Simulation summary

crystal	space group	theory	pressure coefficient dν/dP of the highest optical mode at Γ [cm⁻¹ per GPa]	mode Grüneisen parameter of the highest-frequency zone-center phonon	dω/dP of the highest Raman-active mode [cm⁻¹ per GPa]	lowest Grüneisen coefficient of Brillouin-zone-centre vibrations with frequencies exceeding 50 cm⁻¹	hydrostatic bulk modulus [GPa]	ω_max(Γ) without LO-TO splitting [cm⁻¹]
orthorhombic TiGdO₃	-	r2SCAN+U	4.53	1.33	4.53	0.51	188	640
tetragonal WEr₄N₄	P4/nmm	DFT-r2SCAN	3.68	1.28	3.99	0.51	194	558